Relaxed structures from a DFT study of these cases:
- solid Sr(C12H26O6)(hfac)2 (C12H26O6 has SMILES COCCOCCOCCOCCOCCOC); molecular crystal, hypothetical packing copied from the Ba analogue
- gaseous Sr(C12H26O6)(hfac)2 (C12H26O6 has SMILES COCCOCCOCCOCCOCCOC); hypothetical packing copied from the Ba analogue

They can include metastable forms, forms that only their symmetry keeps from distorting, and reference structures, such as a clean host or a free molecule. Many lattices were held, and may come from another functional.

The crystal (SrC22H28O10F12), relaxed in rev-vdW-DF2 with the lattice free:
{"group": "C2/c", "cell": {"a": 19.318, "b": 13.969, "c": 23.151, "beta": 107.66}, "sites": [["C", "8f", 0.0179, 0.2782, 0.1366], ["C", "8f", 0.0291, 0.3838, 0.8578], ["C", "8f", 0.0686, 0.1893, 0.152], ["C", "8f", 0.0693, 0.1109, 0.5212], ["C", "8f", 0.0797, 0.1498, 0.2101], ["C", "8f", 0.0967, 0.0565, 0.4764], ["C", "8f", 0.1015, 0.162, 0.623], ["C", "8f", 0.1053, 0.4243, 0.892], ["C", "8f", 0.1065, 0.4961, 0.9351], ["C", "8f", 0.1137, 0.0184, 0.288], ["C", "8f", 0.1165, 0.063, 0.2275], ["C", "8f", 0.1307, 0.1023, 0.9577], ["C", "8f", 0.1369, 0.2019, 0.9837], ["C", "8f", 0.1632, 0.3967, 0.2743], ["C", "8f", 0.1669, 0.3869, 0.5174], ["C", "8f", 0.1715, 0.4597, 0.4684], ["C", "8f", 0.1817, 0.4739, 0.2359], ["C", "8f", 0.1967, 0.296, 0.0686], ["C", "8f", 0.1972, 0.2701, 0.775], ["C", "8f", 0.2017, 0.3565, 0.7373], ["C", "8f", 0.2116, 0.3078, 0.3648], ["C", "8f", 0.2435, 0.2018, 0.872], ["F", "8f", 0.002, 0.317, 0.1853], ["F", "8f", 0.0047, 0.4403, 0.6909], ["F", "8f", 0.0162, 0.3796, 0.6068], ["F", "8f", 0.0329, 0.2938, 0.8364], ["F", "8f", 0.0469, 0.2548, 0.405], ["F", "8f", 0.0477, 0.3499, 0.1117], ["F", "8f", 0.0692, 0.0647, 0.3147], ["F", "8f", 0.0912, 0.0746, 0.7801], ["F", "8f", 0.0993, 0.3778, 0.524], ["F", "8f", 0.1816, 0.0183, 0.3298], ["F", "8f", 0.1877, 0.2978, 0.505], ["F", "8f", 0.2127, 0.4129, 0.5729], ["H", "8f", 0.0174, 0.0802, 0.5235], ["H", "8f", 0.0491, 0.1368, 0.6275], ["H", "8f", 0.0536, 0.1833, 0.2405], ["H", "8f", 0.0542, 0.0558, 0.4318], ["H", "8f", 0.0561, 0.4841, 0.4437], ["H", "8f", 0.0598, 0.1865, 0.5069], ["H", "8f", 0.0854, 0.2219, 0.9924], ["H", "8f", 0.0879, 0.1016, 0.9131], ["H", "8f", 0.0961, 0.2378, 0.6088], ["H", "8f", 0.1122, 0.414, 0.2846], ["H", "8f", 0.1363, 0.4824, 0.1935], ["H", "8f", 0.1434, 0.3092, 0.0754], ["H", "8f", 0.1437, 0.1532, 0.6665], ["H", "8f", 0.1446, 0.27, 0.7847], ["H", "8f", 0.1469, 0.0887, 0.4715], ["H", "8f", 0.1483, 0.2539, 0.9517], ["H", "8f", 0.1557, 0.3278, 0.2494], ["H", "8f", 0.1579, 0.3527, 0.6935], ["H", "8f", 0.1594, 0.3135, 0.3749], ["H", "8f", 0.1823, 0.078, 0.951], ["H", "8f", 0.19, 0.2153, 0.8785], ["H", "8f", 0.2018, 0.2037, 0.7503], ["H", "8f", 0.207, 0.3527, 0.0387], ["H", "8f", 0.2119, 0.2405, 0.3398], ["H", "8f", 0.2318, 0.4555, 0.2248], ["H", "8f", 0.2427, 0.1299, 0.852], ["H", "8f", 0.2434, 0.1919, 0.5929], ["H", "8f", 0.2456, 0.1405, 0.2723], ["O", "8f", 0.0912, 0.16, 0.1097], ["O", "8f", 0.1115, 0.0396, 0.9992], ["O", "8f", 0.1228, 0.1053, 0.5798], ["O", "8f", 0.1525, 0.0151, 0.2006], ["O", "8f", 0.1575, 0.39, 0.8773], ["O", "8f", 0.1924, 0.4394, 0.7704], ["O", "8f", 0.195, 0.2044, 0.0398], ["O", "8f", 0.2218, 0.3884, 0.3297], ["O", "8f", 0.2345, 0.4712, 0.4641], ["O", "8f", 0.2446, 0.2268, 0.1687], ["Sr", "8f", 0.2093, 0.0516, 0.114]]}

A free molecule (22 C, 12 F, 28 H, 10 O and 1 Sr atoms), relaxed in rev-vdW-DF2:
73
pbc="F F F"
H 2.86 2.977 -3.136
H -2.613 -3.135 3.182
H -3.492 0.418 -0.115
H -3.864 -1.339 -0.134
H -4.316 -0.315 -1.546
H -2.968 3.069 -1.765
H -2.011 1.661 -2.374
H -1.229 3.265 -2.192
H -3.045 -1.78 -2.928
H -2.43 -2.749 -1.54
H -2.442 3.909 0.4
H -0.671 3.963 0.086
H -0.88 -2.842 -3.479
H -0.71 -1.044 -3.456
H -1.172 3.712 2.509
H -2.08 2.186 2.182
H 1.799 -1.426 -2.814
H 1.397 -3.174 -2.962
H -0.278 0.956 3.546
H 0.455 2.581 3.795
H 1.774 -3.465 -0.504
H 3.259 -2.942 -1.388
H 2.23 0.909 3.963
H 2.453 1.879 2.456
H 3.957 -2.198 0.862
H 2.33 -2.549 1.555
H 3.608 -0.764 2.785
H 3.599 0.25 1.295
F 1.76 2.54 -5.183
F -0.325 1.982 -4.779
F 1.189 0.42 -5.091
F 3.489 3.923 0.417
F 4.387 3.902 -1.586
F 4.817 2.275 -0.173
F -1.44 -5.161 2.826
F -0.912 -5.099 0.694
F 0.63 -4.75 2.222
F -4.117 -1.583 4.137
F -4.5 -0.036 2.626
F -3.079 0.35 4.257
O 0.452 0.791 -2.388
O 2.054 1.629 -0.193
O -0.154 -2.373 1.06
O -1.821 -0.195 1.816
C 2.276 2.347 -2.471
C -2.034 -2.47 2.548
C 1.229 1.575 -2.995
C 2.61 2.289 -1.103
C -0.948 -2.986 1.813
C -2.359 -1.106 2.5
O -2.271 -0.683 -1.329
O -1.618 2.184 -0.439
O 0.077 -2.045 -1.805
O -0.029 2.107 1.822
O 2.329 -1.478 -0.229
O 1.741 -0.057 2.179
C 0.975 1.646 -4.519
C 3.831 3.112 -0.625
C -0.676 -4.507 1.906
C -3.522 -0.611 3.39
C -3.565 -0.472 -0.75
C -1.979 2.574 -1.77
C -2.249 -1.848 -2.16
C -1.505 3.319 0.428
C -0.904 -1.938 -2.838
C -1.258 2.837 1.835
C 1.402 -2.306 -2.274
C 0.417 1.704 3.12
C 2.243 -2.638 -1.067
C 1.806 1.141 2.966
C 2.941 -1.79 1.032
C 3.055 -0.534 1.853
Sr 0.039 0.008 0.036

A free molecule (22 C, 12 F, 28 H, 10 O and 1 Sr atoms), relaxed in rev-vdW-DF2:
73
pbc="F F F"
H 2.838 -2.49 -3.539
H -2.979 2.452 3.448
H 1.757 1.083 2.833
H 1 2.709 2.903
H 2.771 2.561 2.612
H 4.137 -0.734 1.847
H 3.452 0.295 0.529
H 3.83 -1.432 0.215
H 2.47 3.824 0.617
H 0.676 3.862 0.764
H 2.75 -2.443 2.752
H 2.271 -3.082 1.138
H 1.409 4.08 -1.6
H 2.275 2.499 -1.499
H 0.549 -3.562 2.864
H 0.374 -1.798 3.209
H 0.581 1.599 -3.246
H -0.095 3.266 -3.229
H -2.049 -1.987 2.299
H -1.675 -3.734 2.087
H -2.218 2.392 -2.23
H -1.88 1.721 -3.871
H -3.399 -3.117 0.464
H -1.851 -3.468 -0.397
H -3.406 -0.073 -3.138
H -3.478 0.605 -1.469
H -3.927 -1.867 -1.595
H -2.262 -2.123 -2.236
F 4.482 -0.836 -3.944
F 4.709 0.358 -2.115
F 3.474 1.11 -3.768
F 0.739 -4.882 -1.771
F 1.598 -4.495 -3.756
F -0.523 -4.066 -3.376
F -3.02 4.278 0.299
F -4.559 2.722 0.096
F -4.309 3.778 2.006
F -2.174 1.446 5.434
F -0.083 0.866 5.101
F -1.678 -0.634 4.928
O 1.971 0.102 -1.624
O 0.196 -2.116 -1.536
O -2.019 1.633 0.36
O -0.693 0.236 2.448
C 2.212 -1.959 -2.826
C -2.387 1.913 2.713
C 2.56 -0.657 -2.439
C 1.043 -2.576 -2.338
C -2.587 2.168 1.342
C -1.467 0.946 3.144
O 1.554 1.99 1.014
O 2.125 -1.017 1.361
O 0.198 2.398 -1.355
O -0.255 -2.413 1.318
O -1.569 0.414 -2.275
O -2.37 -1.456 -0.268
C 3.816 -0.022 -3.079
C 0.727 -4.011 -2.826
C -3.63 3.243 0.952
C -1.363 0.671 4.662
C 1.786 2.098 2.423
C 3.468 -0.708 0.967
C 1.536 3.276 0.383
C 2.029 -2.333 1.918
C 1.426 3.087 -1.109
C 0.628 -2.544 2.434
C -0.134 2.274 -2.74
C -1.616 -2.737 1.61
C -1.543 1.742 -2.816
C -2.358 -2.774 0.298
C -2.916 -0.066 -2.144
C -2.892 -1.471 -1.604
Sr -0.053 -0.014 -0.034
